DFT results

1. amorphous indium gallium oxide (In:Ga = 3:1 in atomic ratio) with interstitial hydrogen, sample #8, 180 atoms: DD-PBE0 + transition-state theory with r²SCAN prefactors (remark: a learned potential made the glass; the activation energy is too high, to judge by measurements) effective activation energy of defect diffusion, charge state +1, 100 to 400 °C 1.50 eV, log D0 (base 10, D0 in cm²/s) from the Arrhenius relation D = D0 exp(-Ea/kT), q = +1, 100 to 400 °C -1.6
2. H_i in a melt-quenched a-InGaZnO₄ model, dT/dt = -270 K/ps during the quench, sample #8, 168 atoms: r²SCAN + transition-state theory (remark: a learned potential made the glass; the activation energy is too high, to judge by measurements) effective activation energy of defect diffusion, charge state +1, 100 to 400 °C 1.04 eV, log D0 (base 10, D0 in cm²/s) from the Arrhenius relation D = D0 exp(-Ea/kT), q = +1, 100 to 400 °C -2.3
3. interstitial H in amorphous Ga-Zn oxide (Ga:Zn = 5:1), 174-atom sample no. 6: DD-PBE0 + transition-state theory with r²SCAN prefactors (remark: a learned potential made the glass; the activation energy is too high, to judge by measurements) effective activation energy of defect diffusion, charge state +1, 100 to 400 °C 1.96 eV, log D0 (base 10, D0 in cm²/s) from the Arrhenius relation D = D0 exp(-Ea/kT), q = +1, 100 to 400 °C 0.0
4. H at an interstitial site in amorphous In-Ga-Zn oxide (In:Ga:Zn = 4:2:3 at. ratio), sample #1, 168 atoms: HSE06 + transition-state theory with r²SCAN prefactors (remark: a learned potential made the glass; the activation energy is too high, to judge by measurements; the highest saddle's energy is only estimated) effective activation energy of defect diffusion, charge state +1, 100 to 400 °C 1.57 eV, log D0 (base 10, D0 in cm²/s) from the Arrhenius relation D = D0 exp(-Ea/kT), q = +1, 100 to 400 °C -0.1
5. V_O in a-In₂O₃, average over samples: HSE06 (relaxed in HSE06) + transition-state theory with r²SCAN prefactors (remark: a learned potential made the glass; not checked against measurements) effective activation energy of defect diffusion, charge state +2, 100 to 400 °C 1.13 eV
6. amorphous indium zinc oxide (In:Zn = 1:1 in atomic ratio) with interstitial hydrogen, sample #7, 162 atoms: DD-PBE0 + transition-state theory with r²SCAN prefactors (remark: a learned potential made the glass; the activation energy is too high, to judge by measurements) effective activation energy of defect diffusion, charge state +1, 100 to 400 °C 1.14 eV, log D0 (base 10, D0 in cm²/s) from the Arrhenius relation D = D0 exp(-Ea/kT), q = +1, 100 to 400 °C -1.5
7. O-site vacancy in amorphous quaternary In–Ga–Zn–O, In:Ga:Zn = 1:1:2, sample #1, 162 atoms: HSE06 (relaxed in HSE06) + transition-state theory with r²SCAN prefactors (remark: a learned potential made the glass; not checked against measurements; corrected for the glass's own relaxation) effective activation energy of defect diffusion, charge state +2, 100 to 400 °C 1.18 eV, log D0 (base 10, D0 in cm²/s) from the Arrhenius relation D = D0 exp(-Ea/kT), q = +2, 100 to 400 °C -2.5
8. O-site vacancy in amorphous quaternary In–Ga–Zn–O, In:Ga:Zn = 4:1:1, sample #5, 174 atoms: HSE06 + transition-state theory with r²SCAN prefactors (remark: a learned potential made the glass; not checked against measurements; the highest saddle's energy is only estimated; a lower path may be missing) effective activation energy of defect diffusion, charge state +2, 100 to 400 °C 1.65 eV, log D0 (base 10, D0 in cm²/s) from the Arrhenius relation D = D0 exp(-Ea/kT), q = +2, 100 to 400 °C -0.1
9. H at an interstitial site in amorphous In-Ga-Zn oxide (In:Ga:Zn = 1:1:4 at. ratio), sample #2, 156 atoms: DD-PBE0 + transition-state theory with r²SCAN prefactors (remark: a learned potential made the glass; the activation energy is too high, to judge by measurements) effective activation energy of defect diffusion, charge state +1, 100 to 400 °C 1.28 eV, log D0 (base 10, D0 in cm²/s) from the Arrhenius relation D = D0 exp(-Ea/kT), q = +1, 100 to 400 °C -1.0
10. oxygen vacancy in amorphous In–Zn–O (In:Zn = 1:5), average over samples: r²SCAN + transition-state theory (remark: a learned potential made the glass; not checked against measurements) effective activation energy of defect diffusion, charge state +2, 100 to 400 °C 1.20 eV
11. H at an interstitial site in amorphous In-Ga-Zn oxide (In:Ga:Zn = 5:1:6 at. ratio), sample #2, 162 atoms: HISS + transition-state theory with r²SCAN prefactors (remark: a learned potential made the glass; the activation energy is too high, to judge by measurements) effective activation energy of defect diffusion, charge state +1, 100 to 400 °C 1.14 eV, log D0 (base 10, D0 in cm²/s) from the Arrhenius relation D = D0 exp(-Ea/kT), q = +1, 100 to 400 °C -0.6
12. O-site vacancy in amorphous quaternary In–Ga–Zn–O, In:Ga:Zn = 3:1:1, sample #1, 168 atoms: r²SCAN + transition-state theory (remark: a learned potential made the glass; not checked against measurements) effective activation energy of defect diffusion, charge state +2, 100 to 400 °C 1.25 eV, log D0 (base 10, D0 in cm²/s) from the Arrhenius relation D = D0 exp(-Ea/kT), q = +2, 100 to 400 °C -0.8
13. interstitial H in amorphous In-Ga-Zn oxide (In:Ga:Zn = 1:3:6), 154-atom sample no. 8: HSE06 (relaxed in HSE06) + transition-state theory with r²SCAN prefactors (remark: a learned potential made the glass; the activation energy is too high, to judge by measurements) effective activation energy of defect diffusion, charge state +1, 100 to 400 °C 1.22 eV, log D0 (base 10, D0 in cm²/s) from the Arrhenius relation D = D0 exp(-Ea/kT), q = +1, 100 to 400 °C -1.0
14. O-site vacancy in amorphous quaternary In–Ga–Zn–O, In:Ga:Zn = 2:1:2, sample #7, 161 atoms: HSE06 (relaxed in HSE06) + transition-state theory with r²SCAN prefactors (remark: a learned potential made the glass; not checked against measurements; the highest saddle's energy is only estimated) effective activation energy of defect diffusion, charge state +2, 100 to 400 °C 1.35 eV, log D0 (base 10, D0 in cm²/s) from the Arrhenius relation D = D0 exp(-Ea/kT), q = +2, 100 to 400 °C -0.8
15. H at an interstitial site in amorphous In-Ga-Zn oxide (In:Ga:Zn = 1:3:2 at. ratio), sample #2, 168 atoms: HSE06 + transition-state theory with r²SCAN prefactors (remark: a learned potential made the glass; the activation energy is too high, to judge by measurements) effective activation energy of defect diffusion, charge state +1, 100 to 400 °C 1.36 eV, log D0 (base 10, D0 in cm²/s) from the Arrhenius relation D = D0 exp(-Ea/kT), q = +1, 100 to 400 °C -0.7
16. amorphous gallium zinc oxide (Ga:Zn = 1:5 in atomic ratio) with interstitial hydrogen, sample #6, 150 atoms: HSE06 (relaxed in HSE06) + transition-state theory with r²SCAN prefactors (remark: a learned potential made the glass; the activation energy is too high, to judge by measurements) effective activation energy of defect diffusion, charge state +1, 100 to 400 °C 1.37 eV, log D0 (base 10, D0 in cm²/s) from the Arrhenius relation D = D0 exp(-Ea/kT), q = +1, 100 to 400 °C -1.7
17. H at an interstitial site in amorphous In-Ga-Zn oxide (In:Ga:Zn = 2:3:1 at. ratio), sample #8, 174 atoms: r²SCAN + transition-state theory (remark: a learned potential made the glass; the activation energy is too high, to judge by measurements) effective activation energy of defect diffusion, charge state +1, 100 to 400 °C 1.17 eV, log D0 (base 10, D0 in cm²/s) from the Arrhenius relation D = D0 exp(-Ea/kT), q = +1, 100 to 400 °C -1.9
18. an O vacancy in amorphous In-Ga-Zn oxide (In:Ga:Zn = 2:1:1), 171-atom sample no. 6: r²SCAN + transition-state theory (remark: a learned potential made the glass; not checked against measurements) effective activation energy of defect diffusion, charge state +2, 100 to 400 °C 1.06 eV, log D0 (base 10, D0 in cm²/s) from the Arrhenius relation D = D0 exp(-Ea/kT), q = +2, 100 to 400 °C -2.4
19. O-site vacancy in amorphous quaternary In–Ga–Zn–O, In:Ga:Zn = 3:1:2, sample #6, 168 atoms: HSE06 (relaxed in HSE06) + transition-state theory with r²SCAN prefactors (remark: a learned potential made the glass; not checked against measurements; corrected for the glass's own relaxation; a lower path may be missing) effective activation energy of defect diffusion, charge state +2, 100 to 400 °C 1.46 eV, log D0 (base 10, D0 in cm²/s) from the Arrhenius relation D = D0 exp(-Ea/kT), q = +2, 100 to 400 °C -0.9
20. oxygen vacancy in amorphous In–Ga–O (In:Ga = 1:1), average over samples: HISS + transition-state theory with r²SCAN prefactors (remark: a learned potential made the glass; not checked against measurements) effective activation energy of defect diffusion, charge state +2, 100 to 400 °C 1.60 eV
21. amorphous indium zinc oxide (In:Zn = 2:1 in atomic ratio) with interstitial hydrogen, sample #2, 168 atoms: HSE06 (relaxed in HSE06) + transition-state theory with r²SCAN prefactors (remark: a learned potential made the glass; the activation energy is too high, to judge by measurements) effective activation energy of defect diffusion, charge state +1, 100 to 400 °C 1.36 eV, log D0 (base 10, D0 in cm²/s) from the Arrhenius relation D = D0 exp(-Ea/kT), q = +1, 100 to 400 °C -0.7